Calculations on a film of Al2O3(100) (C2/m) on WN(10-10) (P-6m2) with r2SCAN+rVV10 (remark: this method missed its lab check) yield a film's out-of-plane static permittivity of 8.11.
With r2SCAN+rVV10, we obtain for a film of MgAl2O4(100) (Fd-3m) on Al(100) (Fm-3m) (remark: this method missed its lab check) a film's out-of-plane static permittivity of 7.96.
Calculations on a film of YF3(010) (Pnma) on RuAl(100) (Pm-3m) with r2SCAN+rVV10 (remark: this method missed its lab check) yield a film's out-of-plane static permittivity of 8.95.
Calculations on a film of MgAl2O4(100) (Fd-3m) on TiAl(110) (P4/mmm) with r2SCAN+rVV10 (remark: this method missed its lab check) yield a film's out-of-plane static permittivity of 7.96.
Calculations on a film of PbZrO3(001) (Pbam) (distorted by relaxation) on WN(10-12) (P-6m2) with r2SCAN+rVV10 (remark: it rests on a soft mode; this method missed its lab check) yield a film's out-of-plane static permittivity of 86.6.
With r2SCAN+rVV10, we obtain for R-3c Al2O3(01-12) on Im-3m Mo(100) (remark: this method missed its lab check) a film's out-of-plane static permittivity of 9.90.
Calculations on a film of SrZrO3(101) (Pnma) on Pd(100) (Fm-3m) with r2SCAN+rVV10 (remark: it rests on a soft mode; this method missed its lab check) yield a film's out-of-plane static permittivity of 32.2.
With r2SCAN+rVV10, we obtain for a film of SiO2(001) (I-42d) (distorted by relaxation) on Ta(100) (Im-3m) (remark: this method missed its lab check) a film's out-of-plane static permittivity of 3.92.
With r2SCAN+rVV10, we obtain for amorphous GeO2 on Ge(001), slab 2 of 3 (remark: not checked against measurements) a film's out-of-plane static permittivity of 5.68.
Calculations on a film of LaOF(001) (P4/nmm) on HfN(100) (Fm-3m) with r2SCAN+rVV10 (remark: this method missed its lab check) yield a film's out-of-plane static permittivity of 10.7.
Calculations on a film of HfO2(111) (Fm-3m) (distorted by relaxation) on Ir(111) (Fm-3m) with r2SCAN+rVV10 (remark: it rests on a soft mode; this method missed its lab check) yield a film's out-of-plane static permittivity of 37.6.
With r2SCAN+rVV10, we obtain for P-1 HfZrO4(001) on I4/mmm WSi2(001) (remark: this method missed its lab check) a film's out-of-plane static permittivity of 15.4.